Calculated properties

Calculations on Cl₂/α-cristobalite SiO₂(101) with 4.9 Si–CH₃ nm⁻² (adsorbed as the whole molecule, 0.61 per square nanometre) with r2SCAN+rVV10 (remark: at best metastable, as a reacted form is lower in r2SCAN+rVV10) yield a net Bader charge of the adsorbate of -0.03 e and an adsorption-induced vacuum level shift of 0.11 eV.